{"compound": "GaPd2Y", "space_group": "No. 62", "system": "(001)-oriented surface, slab thickness = 8.3 Å", "method": "r²SCAN", "surface energy [J/m²]": 1.41}
{"compound": "Al2BP3", "space_group": "No. 44", "system": "(100)-oriented surface, slab thickness = 3.6 Å", "method": "LDA", "remark": "doubtful: it includes the strain energy of another functional's geometry", "surface energy [J/m²]": 0.87}
{"compound": "VScO3", "space_group": "No. 148", "system": "(11-20)-oriented surface, slab thickness = 5.1 Å", "method": "HSE06", "remark": "doubtful: it includes the strain energy of another functional's geometry", "surface energy [J/m²]": 1.58}
{"compound": "Ni3Cu5In4", "space_group": "P-3m1", "system": "(10-10) surface, 7.4 Å film", "method": "HSE06", "remark": "doubtful: it includes the strain energy of another functional's geometry", "surface energy [J/m²]": 1.27}
{"compound": "CuCo4", "space_group": "No. 87", "system": "(110)-oriented surface, slab thickness = 11.7 Å", "method": "SevenNet-l3i5 (machine-learned potential)", "surface energy [J/m²]": 2.71}
{"compound": "CuHf2Ge2", "space_group": "No. 12", "system": "(100)-oriented surface, slab thickness = 8.9 Å", "method": "HSE06", "remark": "doubtful: it includes the strain energy of another functional's geometry", "surface energy [J/m²]": 1.96}
{"compound": "CaMg5Ga2", "space_group": "Immm", "system": "(010) surface, 12.6 Å film", "method": "HSE06", "remark": "doubtful: it includes the strain energy of another functional's geometry", "surface energy [J/m²]": 0.74}
{"compound": "Sn3Mg4", "space_group": "No. 71", "system": "(001)-oriented surface, slab thickness = 11.3 Å", "method": "vdW-DF2", "remark": "doubtful: it includes the strain energy of another functional's geometry", "surface energy [J/m²]": 0.48}
{"compound": "HfNiGe", "space_group": "Pnma", "system": "(010) surface, 9.6 Å film", "method": "HSE12s", "remark": "doubtful: it includes the strain energy of another functional's geometry", "surface energy [J/m²]": 2.34}
{"compound": "Mo2W3Nb", "space_group": "No. 74", "system": "(110)-oriented surface, slab thickness = 6.1 Å", "method": "HSE06", "remark": "doubtful: it includes the strain energy of another functional's geometry", "surface energy [J/m²]": 3.88}
{"compound": "AgScGe", "space_group": "No. 187", "system": "(11-20)-oriented surface, slab thickness = 10.8 Å", "method": "optPBE-vdW", "remark": "doubtful: it includes the strain energy of another functional's geometry", "surface energy [J/m²]": 1.23}
{"compound": "rhombohedral KO3I", "space_group": "No. 160", "system": "(11-20)-oriented surface, slab thickness = 12.3 Å", "method": "r²SCAN", "surface energy [J/m²]": 0.18}
{"compound": "CoMnBaP2", "space_group": "No. 119", "system": "(100)-oriented surface, slab thickness = 3.8 Å", "method": "HSE06", "remark": "doubtful: it includes the strain energy of another functional's geometry", "surface energy [J/m²]": 0.19}
{"compound": "PdNbZr2", "space_group": "No. 123", "system": "(110)-oriented surface, slab thickness = 7.1 Å", "method": "r²SCAN", "surface energy [J/m²]": 1.97}
{"compound": "In4AgAu", "space_group": "No. 123", "system": "(101)-oriented surface, slab thickness = 7.6 Å", "method": "r²SCAN", "surface energy [J/m²]": 0.62}
{"compound": "Cs4IrO4", "space_group": "C2/m", "system": "(010) surface, 10.0 Å film", "method": "SevenNet-0 (machine-learned potential)", "surface energy [J/m²]": 0.39}